Crystal, Symmetry, Functional, Result
Ce4As3, I-43d, r2SCAN+rVV10, Ce–As nearest-neighbor distance 3.00 Å
LiInSi2O6, C2/c, r2SCAN, Si–O nearest-neighbor distance 1.60 Å; Li–O nearest-neighbor distance 1.99 Å; In–O nearest-neighbor distance 2.09 Å
Ca2Cu(PO4)2, C2/m, r2SCAN, P–O nearest-neighbor distance 1.52 Å; Cu–O nearest-neighbor distance 1.93 Å; Ca–O nearest-neighbor distance 2.33 Å
quadruple perovskite LaMn3Cr4O12, -, r2SCAN+U, Mn–O nearest-neighbor distance 1.93 Å; Cr–O nearest-neighbor distance 1.98 Å; La–O nearest-neighbor distance 2.64 Å
α-Cr5Al8, -, r2SCAN, Cr–Al nearest-neighbor distance 2.57 Å
ZrTiN, Pmmn, r2SCAN, Ti–N nearest-neighbor distance 2.06 Å; Zr–N nearest-neighbor distance 2.26 Å
Mn3GaVSe8, R3m, r2SCAN, Ga–Se nearest-neighbor distance 2.43 Å; V–Se nearest-neighbor distance 2.48 Å; Mn–Se nearest-neighbor distance 2.49 Å
Mn3PS8, R-3m, r2SCAN+rVV10, P–S nearest-neighbor distance 2.29 Å; Mn–S nearest-neighbor distance 2.32 Å
zinc chromate(VI) (ZnCrO4), Cmcm, r2SCAN, Cr–O nearest-neighbor distance 1.61 Å; Zn–O nearest-neighbor distance 2.05 Å
NaYO2, C2/c, r2SCAN, Y–O nearest-neighbor distance 2.28 Å; Na–O nearest-neighbor distance 2.38 Å
Ca2TaVO6, P21/c, r2SCAN+U, Ta–O nearest-neighbor distance 1.97 Å; V–O nearest-neighbor distance 1.99 Å; Ca–O nearest-neighbor distance 2.35 Å
Ba2IrO3, Immm, r2SCAN, Ir–O nearest-neighbor distance 1.94 Å; Ba–O nearest-neighbor distance 2.65 Å